[ωB97M-V/SMD//B3LYP-D4] the intermediate in the aqueous cleavage of the Ge-Si bond of GeH(SiH3)(OH)-SiH3 (a cluster model of SiGe) by HF, 3 further explicit waters, etchant at 1 mol/L, associative path; at this point: adduct: WBI(Ge–Si_leaving) = 0.97, IAO-derived charge of the germanium center = 0.50 e, net atomic charge of the leaving Si from IAO population analysis = 0.43 e, bond order (Wiberg) of the new Ge–F linkage = 0.47
[ωB97M-V/SMD//B3LYP-D4] transition state in the aqueous cleavage of the Ge-Si bond of Ge(GeH3)(SiH3)(OH)-SiH3 (a cluster model of SiGe) by HF, 3 further explicit waters, etchant at 1 mol/L, direct path with no adduct; at this point: Ge-F forms, Ge-Si breaks and 2 H transfers: WBI(Ge–Si_leaving) = 0.08, IAO-derived charge of the germanium center = 0.87 e, net atomic charge of the leaving Si from IAO population analysis = -0.21 e, WBI of the forming Ge–F bond = 0.55
[ωB97M-V/SMD//B3LYP-D4] first intermediate in the aqueous cleavage of the Ge-Si bond of Ge(SiH3)(OH)2-SiH3 (a cluster model of SiGe) by F⁻, 4 further explicit waters, etchant at 1 mol/L, associative path; at this point: adduct: WBI(Ge–Si_leaving) = 0.94, IAO-derived charge of the germanium center = 0.88 e, net atomic charge of the leaving Si from IAO population analysis = 0.41 e, bond order (Wiberg) of the new Ge–F linkage = 0.26
[ωB97M-V/SMD//B3LYP-D4] first intermediate in the cleavage of the Ge–Si bond of the SiGe cluster model GeH2(OH)-SiH3 by OH⁻ in water, 3 further explicit waters, etchant at 1 mol/L, associative path; at this point: adduct: WBI(Ge–Si_leaving) = 0.96, IAO-derived charge of the germanium center = 0.65 e, net atomic charge of the leaving Si from IAO population analysis = 0.37 e
[ωB97M-V/SMD//B3LYP-D4] first intermediate in the aqueous oxidation of the Ge-Si bond of Ge(SiH3)(OH)2-SiH3 (a cluster model of SiGe) by H2O2, 6 further explicit waters, etchant at 1 mol/L, multistep oxidation; at this point: with the bond whole: WBI(Ge–Si_leaving) = 0.34, IAO-derived charge of the germanium center = 0.50 e, net atomic charge of the leaving Si from IAO population analysis = 0.86 e
[ωB97M-V/SMD//B3LYP-D4] the second transition state in the aqueous oxidation of the Ge-Si bond of Ge(SiH3)2(OH)-SiH3 (a cluster model of SiGe) by peracetic acid, 3 further explicit waters, etchant at 1 mol/L, multistep oxidation; at this point: Ge-O forms, Ge-Si breaks and O-O breaks: WBI(Ge–Si_leaving) = 0.71, IAO-derived charge of the germanium center = 0.19 e, net atomic charge of the leaving Si from IAO population analysis = 0.71 e, WBI of the forming Ge–O bond = 0.14
[ωB97M-V/SMD//B3LYP-D4] first intermediate in the aqueous oxidation of the Ge-Si bond of Ge(OSiH3)2(SiH3)-SiH3 (a cluster model of SiGe under its native oxide) by peracetic acid, 3 further explicit waters, etchant at 1 mol/L, multistep oxidation; at this point: adduct: WBI(Ge–Si_leaving) = 0.93, IAO-derived charge of the germanium center = 0.82 e, net atomic charge of the leaving Si from IAO population analysis = 0.43 e
[ωB97M-V/SMD//B3LYP-D4] first intermediate in the aqueous oxidation of the Ge-Si bond of Ge(SiH3)2F-SiH3 (a cluster model of SiGe) by HO2⁻, 3 further explicit waters, etchant at 1 mol/L, multistep oxidation; at this point: with the bond whole: WBI(Ge–Si_leaving) = 0.51, IAO-derived charge of the germanium center = 0.19 e, net atomic charge of the leaving Si from IAO population analysis = 0.80 e
[ωB97M-V/SMD//B3LYP-D4] third transition state in the aqueous cleavage of the Ge-Si bond of Ge(OSiH3)3-SiH3 (a cluster model of SiGe under its native oxide) by HF2⁻, 3 further explicit waters, etchant at 1 mol/L, associative path; at this point: Ge-Si breaks and H transfer: WBI(Ge–Si_leaving) = 0.19, IAO-derived charge of the germanium center = 1.71 e, net atomic charge of the leaving Si from IAO population analysis = -0.14 e
[ωB97M-V/SMD//B3LYP-D4] intermediate in the aqueous oxidation of the Ge-Si bond of GeH2(SiH3)-SiH3 (a cluster model of SiGe) by HO2⁻, no further explicit waters, etchant at 1 mol/L, multistep oxidation; at this point: with the bond whole: WBI(Ge–Si_leaving) = 0.66, IAO-derived charge of the germanium center = -0.16 e, net atomic charge of the leaving Si from IAO population analysis = 0.75 e
[ωB97M-V/SMD//B3LYP-D4] transition state in the aqueous cleavage of the Ge-Si bond of GeH(SiH3)(OH)-SiH3 (a cluster model of SiGe) by HF2⁻, 3 further explicit waters, etchant at 1 mol/L, direct path with no adduct; at this point: Ge-F forms, Ge-Si breaks and H transfer: WBI(Ge–Si_leaving) = 0.22, IAO-derived charge of the germanium center = 0.97 e, net atomic charge of the leaving Si from IAO population analysis = -0.08 e, WBI of the forming Ge–F bond = 0.51
[ωB97M-V/SMD//B3LYP-D4] third intermediate in the aqueous oxidation of the Ge-Si bond of Ge(SiH3)(OH)2-SiH3 (a cluster model of SiGe) by H2O2 with HF, 3 further explicit waters, etchant at 1 mol/L, its parts already together, multistep oxidation; at this point: with the bond broken and nothing in its place: WBI(Ge–Si_leaving) = 0.21, IAO-derived charge of the germanium center = 0.47 e, net atomic charge of the leaving Si from IAO population analysis = 1.01 e
[ωB97M-V/SMD//B3LYP-D4] the second transition state in the aqueous cleavage of the Ge-Si bond of Ge(OH)2F-SiH3 (a cluster model of SiGe) by OH⁻, 3 further explicit waters, etchant at 1 mol/L, associative path; at this point: Ge-Si breaks and H transfer: WBI(Ge–Si_leaving) = 0.09, IAO-derived charge of the germanium center = 1.80 e, net atomic charge of the leaving Si from IAO population analysis = -0.27 e
[ωB97M-V/SMD//B3LYP-D4] first intermediate in the aqueous cleavage of the Ge-Si bond of Ge(OSiH3)(SiH3)2-SiH3 (a cluster model of SiGe under its native oxide) by F⁻, 3 further explicit waters, etchant at 1 mol/L, associative path; at this point: adduct: WBI(Ge–Si_leaving) = 0.97, IAO-derived charge of the germanium center = 0.32 e, net atomic charge of the leaving Si from IAO population analysis = 0.46 e, bond order (Wiberg) of the new Ge–F linkage = 0.15
[ωB97M-V/SMD//B3LYP-D4] fourth transition state in the aqueous oxidation of the Ge-Si bond of Ge(SiH3)(OH)2-SiH3 (a cluster model of SiGe) by HO2⁻, 2 further explicit waters, etchant at 1 mol/L, multistep oxidation; at this point: Ge-O forms and O-O breaks: WBI(Ge–Si_leaving) = 0.37, IAO-derived charge of the germanium center = 0.60 e, net atomic charge of the leaving Si from IAO population analysis = 0.84 e, WBI of the forming Ge–O bond = 0.15
[ωB97M-V/SMD//B3LYP-D4] second transition state in the aqueous oxidation of the Ge-Si bond of Ge(OSiH3)3-SiH3 (a cluster model of SiGe under its native oxide) by H2O2, 3 further explicit waters, etchant at 1 mol/L, multistep oxidation; at this point: Ge-Si breaks: WBI(Ge–Si_leaving) = 0.56, IAO-derived charge of the germanium center = 1.07 e, net atomic charge of the leaving Si from IAO population analysis = 0.75 e